C4H9PO4S in Pc, monoclinic, +1% axial strain in the [001] direction / MACE-MPA-0+D3(BJ) (machine-learned potential) / strain energy Es 0.045 meV per atom / uniaxial tensile stress (negative in compression) 0.139 GPa
HfTi3O8 in Cm, +1% biaxial strain in the (100) plane / DFT (r2SCAN) / strain energy Es 2.059 meV per atom / average in-plane stress (tensile positive) 2.878 GPa
Fe2CoMn3 in P2/m, -1.5% biaxial strain in the (010) plane / MEAM (force field) / strain energy Es 4.250 meV per atom / average in-plane stress (tensile positive) -3.872 GPa
NbPd6Cu in Amm2, +3% biaxial strain in the (010) plane, other dimensions held / DFT (r2SCAN) (remark: doubtful) / strain energy Es 32.36 meV per atom
yttrium heptatantalate (YTa7O19) in P-6c2, hexagonal, (0001) plane strained biaxially by +1.5%, remaining dimensions unchanged / DFT (PBEsol) / strain energy Es 8.193 meV per atom / average in-plane stress (tensile positive) 6.868 GPa
ordered Hf0.2Ti0.8N in I4/mmm, tetragonal, +2.25% axial strain in the [110] direction / GFN1-xTB (tight binding) / strain energy Es 4.576 meV per atom / uniaxial tensile stress (negative in compression) 6.026 GPa
Ge3Sn8C in P3m1, -3% biaxial strain in the (0001) plane / GFN1-xTB (tight binding) / strain energy Es 10.65 meV per atom / average in-plane stress (tensile positive) -1.172 GPa
21R-silicon carbide, strained +2.25% in shear between [1-100] and [0001] / MEAM (force field) / strain energy Es 1.854 meV per atom / τ_shear 2.561 GPa